Computed values

formula; case; theory; remark; coverage-induced shift of the transition-state energy from its clean-surface value, both relative to the gas phase [eV]
the reaction Ir(MeCp)(cod)* → Ir(MeCp)* + cod* on Ir(211) precovered with 7.7 NH per nm²; 1.82 nm² cell, cod: 1,5-cyclooctadiene; RPBE//rev-vdW-DF2; "DFT didn't follow the whole path; it binds differently on the clean surface; the clean surface's value is doubtful"; 2.87
reaction MoCp2Cl2* → Mo(cyclo[CCHCHCHCH])CpCl2* + H* on Mo(110) precovered with 11.4 O per nm²; slab area 1.75 × 10⁻¹⁴ cm² per cell; optB88-vdW//rev-vdW-DF2; "the same calculation in rev-vdW-DF2 missed its lab check on clean surfaces' barriers; the layer has a lower arrangement that the search missed; the layer rearranges into a higher form than its reference, and a lower one may exist; it binds differently on the clean surface"; 1.01
the reaction H2O2* → OOH* + H* on Rh(111) precovered with 1.9 (Cp) per nm²; 1.57 nm² cell; optB88-vdW//rev-vdW-DF2; "the same calculation in rev-vdW-DF2 missed its lab check on clean surfaces' barriers; a reactant or product has no intact minimum; the clean surface's value is doubtful; the clean surface's cell may differ in width; further bonds break past the saddle"; -0.02
conversion of adsorbed HCOOH to adsorbed CHOH plus adsorbed oxygen on Ru(10-15) covered beforehand by 0.6 p-cymene per nm²; 1.69 nm² cell, cymene: p-cymene; RPBE//rev-vdW-DF2; "the barrier may be far too high, as the path may not begin at the reactant's lowest pose; the search may have missed a lower arrangement of the layer; the clean surface was searched harder than the layer; the clean surface's value is doubtful; the clean surface's cell may differ in width"; 0.05